{"formula": "native oxide of tungsten, modeled as amorphous WO3 with 4.1 OH per nm²", "case": "inhibitor layer of acetylacetone (enol) (bound by Hacac → C5H7O2* + H*), 1.46 nm² cell", "xc": "optB88-vdW//r²SCAN+rVV10", "remark": "r2SCAN+rVV10 missed its lab check on layers' densities and losses; one more molecule would fit; one patch of a glass that a learned potential made; this layer may not form", "saturation coverage θ_sat (filled until no sites remain or further molecules gain over 0.5 eV less than the first) [molecules per nm²]": 0.7}